Computed values

InGaZnO4 in the amorphous phase, O atom (bonded to 2 In and 1 Ga; 2.62 Å from the defect) at an O vacancy holding one H (charge -1; as H on metal; the missing O was bonded to 1 In and 3 Ga; nearest metals Ga at 2.0 Å, Ga at 2.2 Å, Ga at 2.5 Å, In at 2.5 Å and In at 2.9 Å) / LAK on r2SCAN geometries (remark: such values missed their lab check; a learned potential made the glass; metals trap two of the electrons, and in HSE06 such forms are almost never as stable as charge +1) / C_Q (e²qQ/h) of ¹⁷O: 5.74 MHz